Relaxed structures from a DFT study of these cases:
- Sc in place of one Si atom 0.6 Å below the Ni-terminated δ-Ni2Si(100) surface; axes b < a < c
- Sc in place of one Si atom 3.1 Å below the Ni-terminated δ-Ni2Si(100) surface; axes b < a < c
- Sc in place of one Si atom 3.5 Å below the Ni-terminated δ-Ni2Si(100) surface; axes b < a < c

They can include metastable forms, forms that only their symmetry keeps from distorting, and reference structures, such as a clean host or a free molecule. Many lattices were held, and may come from another functional. Learned potentials proposed many of the starting structures, and made any amorphous part.

A slab (40 Ni, 1 Sc and 19 Si atoms), relaxed in rev-vdW-DF2 with the first 24 atoms held:
60
Lattice="7.9554 0 0 -3.4654 6.5672 0 0 0 25.6" pbc="T T F"
Ni 0.833 1.489 5.5
Ni -0.9 4.773 5.5
Ni 3.056 2.662 6.145
Ni 1.323 5.945 6.145
Si 6.811 0.446 6.372
Si 5.078 3.729 6.372
Si 2.833 0.446 6.732
Si 1.101 3.729 6.732
Ni -0.922 2.662 6.958
Ni -2.655 5.945 6.958
Ni 4.811 1.489 7.603
Ni 3.078 4.773 7.603
Ni 1.412 1.794 8.006
Ni -0.321 5.078 8.006
Ni 7.145 0.622 8.652
Ni 5.412 3.905 8.652
Si 3.39 2.838 8.878
Si 1.657 6.122 8.878
Si -0.588 2.838 9.238
Si -2.321 6.122 9.238
Ni 3.167 0.622 9.464
Ni 1.434 3.905 9.464
Ni 5.39 1.794 10.109
Ni 3.657 5.078 10.109
Ni 0.812 1.478 10.532
Ni -0.919 4.762 10.515
Ni 3.052 2.66 11.147
Ni 1.321 5.945 11.125
Si 6.806 0.443 11.418
Si 5.078 3.729 11.4
Si 2.823 0.449 11.751
Si 1.098 3.72 11.752
Ni -0.922 2.662 12.036
Ni -2.655 5.945 12.036
Ni 4.805 1.468 12.595
Ni 3.057 4.781 12.595
Ni 1.349 1.762 13.024
Ni -0.325 5.076 12.954
Ni 7.101 0.599 13.7
Ni 5.413 3.906 13.665
Si 3.394 2.84 13.876
Si 1.635 6.111 13.959
Ni 3.106 0.615 14.404
Si -0.673 2.774 14.365
Ni 1.394 3.86 14.403
Si -2.422 6.087 14.364
Ni 5.266 1.774 15.112
Ni 3.571 4.988 15.112
Ni -0.725 4.866 15.362
Ni 0.796 1.469 15.603
Ni 2.886 2.573 16.073
Ni 1.306 5.937 16.175
Ni -1.117 2.895 16.701
Ni -2.572 5.655 16.701
Si 2.747 0.363 16.758
Si 0.983 3.705 16.757
Si 4.743 3.554 16.936
Sc 6.916 0.501 17.201
Ni 4.592 1.42 17.503
Ni 2.896 4.632 17.503

A slab (40 Ni, 1 Sc and 19 Si atoms), relaxed in rev-vdW-DF2 with the first 24 atoms held:
60
Lattice="7.9554 0 0 -3.4654 6.5672 0 0 0 25.6" pbc="T T F"
Ni 0.833 1.489 5.5
Ni -0.9 4.773 5.5
Ni 3.056 2.662 6.145
Ni 1.323 5.945 6.145
Si 6.811 0.446 6.372
Si 5.078 3.729 6.372
Si 2.833 0.446 6.732
Si 1.101 3.729 6.732
Ni -0.922 2.662 6.958
Ni -2.655 5.945 6.958
Ni 4.811 1.489 7.603
Ni 3.078 4.773 7.603
Ni 1.412 1.794 8.006
Ni -0.321 5.078 8.006
Ni 7.145 0.622 8.652
Ni 5.412 3.905 8.652
Si 3.39 2.838 8.878
Si 1.657 6.122 8.878
Si -0.588 2.838 9.238
Si -2.321 6.122 9.238
Ni 3.167 0.622 9.464
Ni 1.434 3.905 9.464
Ni 5.39 1.794 10.109
Ni 3.657 5.078 10.109
Ni 0.821 1.479 10.533
Ni -0.916 4.77 10.526
Ni 3.062 2.66 11.139
Ni 1.325 5.948 11.121
Si 6.799 0.439 11.415
Si 5.072 3.73 11.403
Si 1.105 3.72 11.739
Si 2.835 0.449 11.758
Ni -0.921 2.662 12.005
Ni -2.656 5.953 12.029
Ni 4.802 1.463 12.617
Ni 3.032 4.767 12.614
Ni 1.406 1.795 13.028
Ni -0.273 5.085 12.973
Ni 5.415 3.915 13.646
Ni 7.127 0.622 13.677
Si 3.408 2.853 13.965
Si 1.677 6.114 14.039
Si -0.609 2.794 14.287
Si -2.395 6.133 14.341
Ni 3.165 0.631 14.471
Ni 1.417 3.851 14.556
Ni 5.349 1.801 15.145
Ni 3.597 5.04 15.098
Ni -0.803 4.879 15.325
Ni 0.977 1.524 15.59
Ni 3.142 2.556 16.237
Ni 1.287 5.878 16.246
Ni -0.831 2.839 16.583
Ni -2.64 5.821 16.689
Si 2.809 0.416 16.829
Si 5.082 3.588 16.936
Si 1.24 3.645 17.003
Sc 6.711 0.584 17.158
Ni 3.173 4.669 17.496
Ni -0.538 4.933 17.744

A slab (40 Ni, 1 Sc and 19 Si atoms), relaxed in rev-vdW-DF2 with the first 24 atoms held:
60
Lattice="7.9554 0 0 -3.4654 6.5672 0 0 0 25.6" pbc="T T F"
Ni 0.833 1.489 5.5
Ni -0.9 4.773 5.5
Ni 3.056 2.662 6.145
Ni 1.323 5.945 6.145
Si 6.811 0.446 6.372
Si 5.078 3.729 6.372
Si 2.833 0.446 6.732
Si 1.101 3.729 6.732
Ni -0.922 2.662 6.958
Ni -2.655 5.945 6.958
Ni 4.811 1.489 7.603
Ni 3.078 4.773 7.603
Ni 1.412 1.794 8.006
Ni -0.321 5.078 8.006
Ni 7.145 0.622 8.652
Ni 5.412 3.905 8.652
Si 3.39 2.838 8.878
Si 1.657 6.122 8.878
Si -0.588 2.838 9.238
Si -2.321 6.122 9.238
Ni 3.167 0.622 9.464
Ni 1.434 3.905 9.464
Ni 5.39 1.794 10.109
Ni 3.657 5.078 10.109
Ni 0.86 1.514 10.513
Ni -0.864 4.782 10.512
Ni 3.074 2.664 11.15
Ni 1.335 5.96 11.15
Si 6.838 0.466 11.343
Si 5.11 3.74 11.341
Si 1.136 3.748 11.74
Si 2.834 0.448 11.829
Ni -2.632 5.958 11.909
Ni -0.877 2.686 11.979
Ni 4.82 1.494 12.561
Ni 3.125 4.799 12.596
Ni 1.391 1.83 13.054
Ni -0.304 5.043 13.054
Ni 7.077 0.693 13.584
Ni 5.431 3.81 13.581
Si 3.399 2.864 13.864
Si 1.684 6.116 13.865
Si -0.592 2.838 14.347
Ni 3.274 0.678 14.433
Ni 1.406 3.892 14.486
Sc -2.386 6.087 14.501
Ni 5.432 1.819 15.097
Ni 3.503 4.996 15.096
Ni 0.957 1.661 15.737
Ni -0.686 4.779 15.739
Ni 3.129 2.688 16.119
Ni 1.387 5.993 16.119
Si 6.848 0.438 16.703
Si 2.883 0.472 16.737
Si 5.092 3.763 16.705
Ni -0.887 2.681 16.863
Si 1.207 3.786 16.862
Ni -2.582 5.984 17.024
Ni 4.853 1.511 17.431
Ni 3.146 4.809 17.462

A slab (40 Ni, 1 Sc and 19 Si atoms), relaxed in rev-vdW-DF2 with the first 24 atoms held:
60
Lattice="7.9554 0 0 -3.4654 6.5672 0 0 0 25.6" pbc="T T F"
Ni 0.833 1.489 5.5
Ni -0.9 4.773 5.5
Ni 3.056 2.662 6.145
Ni 1.323 5.945 6.145
Si 6.811 0.446 6.372
Si 5.078 3.729 6.372
Si 2.833 0.446 6.732
Si 1.101 3.729 6.732
Ni -0.922 2.662 6.958
Ni -2.655 5.945 6.958
Ni 4.811 1.489 7.603
Ni 3.078 4.773 7.603
Ni 1.412 1.794 8.006
Ni -0.321 5.078 8.006
Ni 7.145 0.622 8.652
Ni 5.412 3.905 8.652
Si 3.39 2.838 8.878
Si 1.657 6.122 8.878
Si -0.588 2.838 9.238
Si -2.321 6.122 9.238
Ni 3.167 0.622 9.464
Ni 1.434 3.905 9.464
Ni 5.39 1.794 10.109
Ni 3.657 5.078 10.109
Ni 0.83 1.456 10.541
Ni -0.876 4.803 10.508
Ni 3.077 2.66 11.146
Ni 1.333 5.955 11.126
Si 5.113 3.773 11.258
Si 6.841 0.419 11.487
Si 1.127 3.719 11.721
Si 2.819 0.448 11.828
Ni -0.908 2.655 11.948
Ni -2.607 5.938 12.151
Ni 4.818 1.455 12.552
Ni 3.057 4.798 12.593
Ni 1.358 1.842 13.048
Ni -0.287 5.018 12.989
Ni 5.341 3.801 13.466
Ni 7.247 0.558 13.786
Si 3.334 2.89 13.921
Si 1.666 6.152 13.919
Si -0.652 2.816 14.247
Ni 3.127 0.7 14.395
Ni 1.342 3.92 14.545
Ni 5.294 1.82 14.981
Ni 3.631 4.991 15.065
Sc -1.773 5.376 15.163
Ni 0.923 1.566 15.602
Ni 1.07 5.98 16.099
Ni 3.081 2.806 16.216
Si 6.685 0.482 16.354
Ni -1.048 2.802 16.571
Si 2.737 0.666 16.928
Si 1.04 3.744 16.858
Ni -2.85 6.198 17.226
Si 4.962 3.861 17.331
Ni 4.832 1.544 17.384
Ni 2.918 4.97 17.404
Ni -0.764 4.997 17.552

A slab (40 Ni, 1 Sc and 19 Si atoms), relaxed in rev-vdW-DF2 with the first 24 atoms held:
60
Lattice="7.9554 0 0 -3.4654 6.5672 0 0 0 25.6" pbc="T T F"
Ni 0.833 1.489 5.5
Ni -0.9 4.773 5.5
Ni 3.056 2.662 6.145
Ni 1.323 5.945 6.145
Si 6.811 0.446 6.372
Si 5.078 3.729 6.372
Si 2.833 0.446 6.732
Si 1.101 3.729 6.732
Ni -0.922 2.662 6.958
Ni -2.655 5.945 6.958
Ni 4.811 1.489 7.603
Ni 3.078 4.773 7.603
Ni 1.412 1.794 8.006
Ni -0.321 5.078 8.006
Ni 7.145 0.622 8.652
Ni 5.412 3.905 8.652
Si 3.39 2.838 8.878
Si 1.657 6.122 8.878
Si -0.588 2.838 9.238
Si -2.321 6.122 9.238
Ni 3.167 0.622 9.464
Ni 1.434 3.905 9.464
Ni 5.39 1.794 10.109
Ni 3.657 5.078 10.109
Ni 0.801 1.472 10.529
Ni -0.893 4.777 10.525
Ni 3.026 2.646 11.091
Ni 1.326 5.946 11.14
Si 5.115 3.748 11.346
Si 6.784 0.431 11.488
Si 2.868 0.439 11.807
Si 1.115 3.761 11.806
Ni -0.892 2.653 12.028
Ni -2.645 5.974 12.028
Ni 4.772 1.653 12.555
Ni 3.192 4.647 12.555
Ni 1.43 1.804 13.018
Ni -0.485 4.991 13.022
Ni 5.377 3.886 13.634
Ni 7.243 0.673 13.735
Sc 1.613 6.098 13.823
Si 3.376 2.831 14.014
Si -0.68 2.838 14.376
Si -2.372 6.046 14.375
Ni 3.015 0.653 14.583
Ni 1.375 3.761 14.584
Ni 5.288 1.857 15.105
Ni 3.652 4.959 15.106
Ni -0.882 4.781 15.609
Ni 0.808 1.474 15.66
Ni 2.977 2.619 16.251
Ni 1.171 5.864 16.256
Si 6.665 0.367 16.616
Ni -1.008 2.634 16.818
Ni -2.725 5.888 16.818
Si 2.749 0.42 16.906
Si 1.034 3.672 16.907
Si 4.931 3.649 16.976
Ni 4.757 1.41 17.476
Ni 2.984 4.771 17.475
